Hf1 O8 Zr3 in I-42m, Nb replacing Zr (site 1 of 2), sublattice concentration 1/6
functional: DFT (PBEsol)
net spin moment of the cell: 0.999 μB
largest spin moment on one atom: 0.731 μB

Br1 I3 Sn2 in P3m1, neutral Sn monovacancy (next to 6 I), 24-atom simulation cell
functional: optB88-vdW
remark: doubtful: the moment doesn't fit the electron count, so bands are partly filled on this k-mesh
net spin moment of the cell: 0.667 μB
largest spin moment on one atom: 0.044 μB

Rb4 Se4 Ti1 in P-43m, neutral interstitial Rb, 36-atom simulation cell
functional: DFT (PBE)
remark: doubtful
net spin moment of the cell: 0.250 μB
largest spin moment on one atom: 0.054 μB

Cl6 Co1 Cs2 Ni1 in P-3m1, neutral Cl monovacancy, 30-atom simulation cell
functional: DFT (PBEsol)
net spin moment of the cell: 14 μB
largest spin moment on one atom: 2.477 μB

MgCuZn4O6 in P3m1, Al substituting for Zn (site 4 of 4), 8.33% Al
functional: DFT (PBE)
net spin moment of the cell: 1.948 μB
largest spin moment on one atom: 0.449 μB

ZrSnGeSiO8 in Pm, N substituting for O (next to 2 Ge and 1 Sn), 12.5% N
functional: WC
net spin moment of the cell: 1 μB
largest spin moment on one atom: 0.578 μB

Hf1 Mg1 N2 in I-42d, In replacing Hf, sublattice concentration 1/8
functional: PW91
net spin moment of the cell: 0.990 μB
largest spin moment on one atom: 0.159 μB

Ga1 In1 N2 in I-42d, Cd replacing Ga, sublattice concentration 1/8
functional: DFT (PBEsol)
remark: doubtful
net spin moment of the cell: 0.403 μB
largest spin moment on one atom: 0.061 μB

N5 Sc4 Y1 in C2/m, C replacing N (next to 6 Sc), sublattice concentration 1/15
functional: WC
remark: doubtful
net spin moment of the cell: 0.089 μB
largest spin moment on one atom: 0.024 μB

Mn2 O4 Sr1 in C2/c, neutral O monovacancy (site 2 of 2), 28-atom simulation cell
functional: DFT (PBE)
net spin moment of the cell: 0.000 μB
largest spin moment on one atom: 3.249 μB

O8 Si3 Sn1 in Cmmm, N replacing O (next to 2 Si and 1 Sn), 12.5% N doping
functional: TASK
net spin moment of the cell: 1 μB
largest spin moment on one atom: 0.330 μB

Al1 Ga2 P3 in Cm, neutral Ga monovacancy, 30-atom simulation cell
functional: DFT (PBEsol)
remark: doubtful: it relaxed to a cell whose proportions differ from the given one's by over 8%
net spin moment of the cell: 0.101 μB
largest spin moment on one atom: 0.021 μB

Al5 As3 Ga1 P3 in P3m1, neutral Al monovacancy (site 2 of 5), 48-atom simulation cell
functional: DFT (r2SCAN)
remark: doubtful: the moment doesn't fit the electron count, so bands are partly filled on this k-mesh
net spin moment of the cell: 1.736 μB
largest spin moment on one atom: 0.205 μB

Ta3NbO10 in Amm2, As substituting for O (site 3 of 6), 1 in 20
functional: DFT (PBEsol)
net spin moment of the cell: 1 μB
largest spin moment on one atom: 0.361 μB

H2 Mn1 O2 in C2/m, Bi replacing Mn, sublattice concentration 1/6
functional: r²SCAN+rVV10
net spin moment of the cell: 4 μB
largest spin moment on one atom: 4.566 μB

MgSe2O5 in Pbcn, In substituting for Se, 1 in 8
functional: DFT (PBE)
net spin moment of the cell: 1 μB
largest spin moment on one atom: 0.167 μB

HfSiO4 in Cmmm, neutral Si vacancy, 24-atom cell
functional: DFT (r2SCAN)
net spin moment of the cell: 4 μB
largest spin moment on one atom: 0.558 μB

vacancy-ordered double perovskite Cs2SnCl6 in Fm-3m, neutral H interstitial, 36-atom cell
functional: DFT (PBEsol)
remark: doubtful: the moment doesn't fit the electron count, so bands are partly filled on this k-mesh
net spin moment of the cell: 0.750 μB
largest spin moment on one atom: 0.232 μB

Al1 Ga3 In4 N8 in P-4, neutral Ga monovacancy (site 2 of 2), 32-atom simulation cell
functional: DFT (PBEsol)
net spin moment of the cell: 0.998 μB
largest spin moment on one atom: 0.187 μB

S7 Se1 Sn2 Zr2 in P3m1, In replacing Sn (site 2 of 2), sublattice concentration 1/6
functional: DFT-LDA
remark: doubtful: the moment doesn't fit the electron count, so bands are partly filled on this k-mesh
net spin moment of the cell: 0.844 μB
largest spin moment on one atom: 0.124 μB

Hf1 Ni5 in F-43m, Pt replacing Ni (6-fold site), sublattice concentration 1/20
functional: DFT (PBE)
net spin moment of the cell: 1.759 μB
largest spin moment on one atom: 0.210 μB

magnesium chromite in I41/amd, Zn replacing Mg, sublattice concentration 1/4
functional: DFT (PBEsol)
net spin moment of the cell: 0.000 μB
largest spin moment on one atom: 2.308 μB

Hf1 O4 V1 in Pmn21, W replacing vanadium, sublattice concentration 1/4
functional: DFT (PBE)
net spin moment of the cell: 5 μB
largest spin moment on one atom: 1.272 μB

La2ScAlO6 in R-3, Zn substituting for Al, 1 in 4
functional: DFT (PBEsol)
net spin moment of the cell: 1 μB
largest spin moment on one atom: 0.155 μB